With transition-state theory on optB88-vdW//r2SCAN+rVV10 (no better than guessing on published processes), we obtain for the initial uptake of dicarbonyl(cyclopentadienyl)(ethyl)ruthenium with no inhibitor on uncovered Cu(111) compared with a SiOCH surrogate, methylated amorphous SiO₂ carrying 2.8 Si-bound CH₃ and 1.4 OH per nm² (p_precursor = 10 Pa) (remark: r2SCAN+rVV10 missed its lab check on sticking probabilities; first steps on ideal surfaces, not a film's selectivity; one patch of a glass that a learned potential made; the limits are for a further step that takes 1 s or no time; the slab may have a lower form; this approach missed its lab check on selectivity; uptake on Cu(111) may be too low) a lower bound on log10(r_uptake on Cu(111) / r_uptake on SiOCH) at 150 °C of 4.9, a lower bound on log10(r_uptake on Cu(111) / r_uptake on SiOCH) at 250 °C of 2.9 and a lower bound on log10(r_uptake on Cu(111) / r_uptake on SiOCH) at 350 °C of 0.2.